* Cl-terminated Si0.5Ge0.5(100)-(2×1) (one Cl per dimer atom), recoil ejection of SiCl from the surface, kick along the outward normal to the group SiCl as a whole, which has 1 Si-Si and 2 Si-Ge bonds to the surface and whose Si lies 2.05 Å below the highest atom, 1.22 nm² cell at 0 K, one trajectory after a recoil of 7.958 eV: r2SCAN molecular dynamics mag. moment on the SiCl (atomic spheres, 125.78 fs) 0.19 μ_B, mag. moment on the SiCl (atomic spheres, 156.07 fs) 0.18 μ_B, mag. moment on the SiCl (atomic spheres, 190.86 fs) 0.25 μ_B
* Si(100)-(2×1), with one H on each dimer atom, then modified (H replaced by Cl: 0.8 per nm²), recoil ejection of SiCl from the surface, kick along the outward normal to the group SiCl as a whole, which has 3 Si-Si bonds to the surface and whose Si lies 1.94 Å below the highest atom, 1.18 nm² cell at 0 K, one trajectory after a recoil of 9.692 eV: r2SCAN molecular dynamics mag. moment on the SiCl (atomic spheres, 9.64 fs) 0.00 μ_B, mag. moment on the SiCl (atomic spheres, 20.01 fs) 0.00 μ_B, mag. moment on the SiCl (atomic spheres, 33.35 fs) 0.00 μ_B, mag. moment on the SiCl (atomic spheres, 48.57 fs) 0.00 μ_B, mag. moment on the SiCl (atomic spheres, 66.17 fs) 0.00 μ_B, mag. moment on the SiCl (atomic spheres, 88.17 fs) 0.00 μ_B